compound; symmetry; case; theory; remark; result
wurtzite Ga0.75Sc0.25N with compensating vacancies on 2.08% of the cation sites and compensating vacancies on 2.08% of the N sites; -; stress-free, one quasi-random Ga35Sc12N47 cell; r2SCAN; not checked against measurements; longitudinal sound speed along c at open circuit 7.21 km/s
monoclinic HfO2; P21/c; Si-for-Hf substitution, with the pure elements as reservoirs; HSE06; "a hybrid suits this metal reservoir poorly; not checked against measurements"; "formation energy with Fermi level in mid gap 4.76 eV; most stable charge with Fermi level in mid gap 0.00 e; formation energy with Fermi level at valence band top (charge +4) 1.53 eV; formation energy with Fermi level at valence band top (charge +2) 2.52 eV; formation energy with Fermi level at valence band top (charge 0) 4.76 eV; formation energy with Fermi level at valence band top (charge -1) 9.46 eV"
oxygen vacancy (V_O) in amorphous indium gallium oxide with In:Ga = 1:5; -; 180-atom sample no. 6; HSE06 (relaxed in HSE06) + transition-state theory with r2SCAN prefactors; "a learned potential made the glass; not checked against measurements; corrected for the glass's own relaxation"; "log10 of the defect's diffusivity in cm²/s (charge +2, at 100 °C) -27.3; log10 of the defect's diffusivity in cm²/s (charge +2, at 200 °C) -21.7; log10 of the defect's diffusivity in cm²/s (charge +2, at 300 °C) -18.1; log10 of the defect's diffusivity in cm²/s (charge +2, at 400 °C) -15.5"
the gas-phase dissociation RuF(CO)2 → Ru(CO)2 + F; -; -; PBE0-D3(BJ)//ωB97X-D3(BJ); not checked against measurements; bond dissociation energy at 0 K 4.78 eV
gas-phase silylation SiH(N(CH3)2)3 + SiH4 → CH3N(CH3)Si(N(CH3)2)(SiH3)N(CH3)CH3 + H2; -; -; PW6B95-D3(BJ)//ωB97X-D3(BJ); not checked against measurements; reaction enthalpy at 298 K 15.9 kJ/mol
gaseous Al(allyl); -; name: (allyl)aluminium; ωB97M-V//ωB97X-D3(BJ); not checked against measurements; "vertical ionization energy 8.16 eV; adiabatic ionization energy (the cation is rearranged) 7.52 eV"
cyclo-C(CH2CH3)(O)CHCHCHCH adsorbed on Rh(211); -; -; RPBE//rev-vdW-DF2; the same calculation in rev-vdW-DF2 missed its lab check; formation energy (against CH4(g), H2O(g) and H2(g)) 8.30 eV
non-crystalline Al2O3 with 7.2 F atoms per square nanometre; -; reaction AlI2* + F* + SiI4(g) → AlI3* + SiFI3(g) at a top Al atom (originally bonded to 2 O and 2 F), 1.11 nm² cell; rev-vdW-DF2//r2SCAN+rVV10; "not checked against measurements; a state may be metastable; one patch of a glass that a learned potential made; the surface is metastable, as it has a lower form"; reaction energy of the ligand's uptake 0.78 eV